Simulation summary

DFT-PBEsol run on hexagonal IrLa (space group P63/mmc, no. 194) finished: computed energy band gap = 0.00 eV
r2SCAN+SOC run on tetragonal Sn4TaTi (space group I4/mcm, no. 140), vanadium on the Ta site, 1/4 substitution finished: density of states N(E) averaged over approximately E_F ± 0.4 eV = 0.591 states/eV per atom
GAM run on (001) orthorhombic LaCaSi2 surface (space group Cmcm, no. 63), 6.6 Å slab finished: WF = 3.44 eV
SevenNet-l3i5 (machine-learned potential) run on TaS2 (space group R-3m), Br substituting for S (site 2 of 2), 1 in 16 (remark: doubtful: it includes the strain energy of another functional's geometry) finished: substitutional energy = 0.22 eV